When BP (F-43m) is measured, the shear modulus is 136 GPa and the Young's modulus is 324 GPa. When wurtzite boron monophosphide is calculated with DFT-PBE, the shear modulus (Hill average) is 162.9 GPa, the Young's modulus (Hill average) is 365.9 GPa, the elastic constant C11 is 402.0 GPa, the elastic constant C12 is 56.25 GPa and the elastic constant C13 is 22.30 GPa.